Calculated properties

With r2SCAN+D3(BJ)-ATM, we obtain for the monoclinic BaH$_{4}$O$_{2}$Br$_{2}$(001) surface in No. 15 (film thickness 15.2 Å) an electron affinity of 1.58 eV. Calculations on As substituting for Te (site 1 of 5) in Mg2Cd4SeTe5 in P3m1 (1 in 15) with MS0 (remark: doubtful: the moment doesn't fit the electron count, so bands are partly filled on this k-mesh) yield a net spin moment of the cell of 0.538 μB and a largest spin moment on one atom of 0.067 μB. Calculations on the neutral H$_\text{i}$ defect in tetragonal Ag$_{2}$GaAlO$_{4}$ in No. 82 (32-atom cell, chemical potentials of the pure elements) with HSE06 (remark: doubtful: it includes the strain energy of another functional's geometry) yield a formation energy of 0.78 eV. With LDA, we obtain for the rhombohedral Ge$_{5}$SSe$_{3}$Te(11-20) surface in No. 160 (film thickness 7.9 Å) an electron affinity of 4.27 eV. Calculations on SnCd4SeTe4 in Fmmm with PET-MAD-S 1.6 (machine-learned potential) yield a volume of 27.9 Å³ per atom. Calculations on Li substituting for Cu in KH3Cu2S2O10 in C2/m (1 in 4) with PET-OMat-S (machine-learned potential) yield a substitution energy of -2.86 eV. With OFR2, we obtain for the neutral H$_\text{i}$ defect in triclinic Zr$_{6}$B$_{2}$CS$_{3}$ in No. 2 (36-atom cell, chemical potentials of the pure elements) (remark: doubtful: it includes the strain energy of another functional's geometry) a formation energy of 0.18 eV. Calculations on a neutral Ge vacancy (site 1 of 2) in Y8Ge5Sn in I-4 (28-atom cell) with GGA-PBEsol yield a density of states within about 0.4 eV of the Fermi level of 0.645 states/eV per atom. With r²SCAN, we obtain for cubic Mn$_{4}$Ir$_{3}$PtSn$_{4}$ in No. 215 (remark: not the ground state) a density of states within about 0.4 eV of the Fermi level of 0.637 states/eV per atom, a spin polarisation near the Fermi level of -27.01 %, a shear modulus (Hill average) of 33.74 GPa, a Young's modulus (Hill average) of 92.93 GPa, a largest spin moment on one atom of 4.077 μB and an energy of mixing from MnPtSn and MnIrSn in the F-43m structure of 1.769 meV/atom. With rev-vdW-DF2, we obtain for tetragonal LaPdCuSn$_{2}$ in No. 129 a density of states within about 0.2 eV of the Fermi level of 0.420 states/eV per atom. Calculations on Rb2PdH2 in I4/mmm with LC-ωPBE yield a computed band gap of 5.99 eV. Calculations on the tetragonal HfTi$_{4}$N$_{5}$(110) surface in No. 139 (film thickness 8.6 Å) with HSE06 yield a computed band gap of 0.00 eV. With r²SCAN, we obtain for a neutral Pt vacancy in W2Ir9Pt in P4/mmm (48-atom cell) a mean outward shift of the defect site's first shell of neighbours of -0.029 Å and a largest shift of a host atom of 0.047 Å. With r²SCAN, we obtain for the Ba$_\text{Sr}$ defect in tetragonal SrCaBi$_{6}$ in No. 123 (1-in-4 replacement) a substitution energy of -0.24 eV. With GGA-PBEsol, we obtain for the Ba$_\text{La}$ defect in fergusonite LaNbO$_{4}$ in No. 15 (1-in-4 replacement) a substitution energy of 4.49 eV. Calculations on the neutral Pb$_\text{Cr}$ defect in rhombohedral K$_{2}$PbCr$_{2}$O$_{8}$ in No. 166 (26-atom cell, chemical potentials of the pure elements) with BEEF-vdW (remark: doubtful: it includes the strain energy of another functional's geometry) yield a formation energy of 10.15 eV. With HSE06+D3(BJ), we obtain for monoclinic ZrSnS$_{4}$ in No. 12 a computed band gap of 1.82 eV. Calculations on tetragonal Cs$_{2}$GaH$_{4}$Cl in No. 123 with GGA-PBEsol yield a volume of 25.7 Å³ per atom. Calculations on the t-HfO$_{2}$(101) surface (film thickness 11.7 Å) with HISS+SOC yield an ionization potential of 8.39 eV. With PET-OMat-S (machine-learned potential), we obtain for the neutral V$_\text{Co}$ defect (next to 6 Al and 6 Co) in rhombohedral Co$_{2}$AgAl$_{2}$ in No. 160 (35-atom cell, chemical potentials of the pure elements) a formation energy of 1.18 eV. Calculations on the triclinic BaSr$_{2}$CrF$_{8}$(110) surface in No. 2 (film thickness 3.5 Å) with HSE06 yield a surface energy of 0.31 J/m². Calculations on the neutral V$_\text{Pt}$ defect (site 4 of 5) in tetragonal WRhPt$_{14}$ in No. 123 (32-atom supercell) with r²SCAN yield a mean outward shift of the defect site's first shell of neighbours of -0.077 Å and a largest shift of a host atom of 0.094 Å. Calculations on the neutral V$_\text{Pt}$ defect (site 1 of 5) in monoclinic Pt$_{5}$Ni$_{3}$Si$_{8}$ in No. 6 (32-atom supercell) with r²SCAN yield a mean outward shift of the defect site's first shell of neighbours of -0.099 Å and a largest shift of a host atom of 0.370 Å. Calculations on tetragonal NaAgC$_{2}$ in No. 123 with PBEsol+D3(BJ) yield a hole mass (harmonic mean over directions) of 0.946 m_e. With HSE06, we obtain for the cubic VMo(110) surface in No. 221 (film thickness 6.4 Å) a work function of 4.82 eV. Calculations on Cs2LiCrBr6 in P-3m1 with r²SCAN yield a net magnetic moment of 0.30 μB per atom. With HSE06, we obtain for the tetragonal Hf$_{3}$Cr$_{2}$N$_{5}$(001) surface in No. 139 (film thickness 10.9 Å) (remark: doubtful: this k-mesh is coarse for a metal) a work function of 1.85 eV. With HSE12s+SOC, we obtain for the trigonal LaCu$_{2}$InO$_{4}$(11-20) surface in No. 164 (film thickness 3.6 Å) a computed smallest direct gap of 2.603 eV. With HISS+SOC, we obtain for the (10-10) surface of FrSnAs in P63mc (7.3 Å film) a computed band gap of 0.77 eV. Calculations on the As$_\text{Ge}$ defect (9-fold site) in tetragonal Ca$_{5}$Ge$_{3}$ in No. 140 (1-in-12 replacement) with r²SCAN yield a lattice constant a of 7.655 Å, a lattice constant c of 14.85 Å, a mean distance from the doped site to its nearest neighbour of 2.551 Å and a change in volume per atom of -0.678 %. Calculations on NaAg2Tl3S6 in C2/m with HSE06 yield a volume of 21.6 Å³ per atom. Calculations on Mo substituting for Pt in PtTe in R-3m (1 in 14) with LDA yield a density of states within about 0.4 eV of the Fermi level of 0.481 states/eV per atom.